First-principles data

According to GGA-PBEsol, AlCuAg2 [#47] has a bulk modulus of 125 GPa. According to GGA-PBEsol, AuYSrSTe2 [#63] has a bulk modulus of 52 GPa. According to PET-OMAD-S (machine-learned potential), Si3CSn2 [#44] has a bulk modulus of 85 GPa. At the PET-MAD-S 1.6 (machine-learned potential) level, Mo2W4TiTa [#115] shows a bulk modulus of 203 GPa. At the MACE-MPA-0 (machine-learned potential) level, Sn6Si5Ge [Cm] shows a bulk modulus of 60 GPa. At the PET-OMat-S (machine-learned potential) level, AlGa3InAs5 [#44] shows a bulk modulus of 58 GPa. According to GGA-PBEsol, ordered W0.625Mo0.375 [#115] has a bulk modulus of 301 GPa. According to GGA-PBEsol, CuRu2Ti3 [#123] has a bulk modulus of 196 GPa. According to GGA-PBEsol, AlGa2P2N [#8] has a bulk modulus of 105 GPa. At the GGA-PBEsol level, BiLi2Rb2Cs2Sb [#6] shows a bulk modulus of 13 GPa. At the rVV10 level, GaIn3TeSeS2 [#8] shows a bulk modulus of 27 GPa. According to GGA-PBEsol, RhCa2Si [#38] has a bulk modulus of 50 GPa.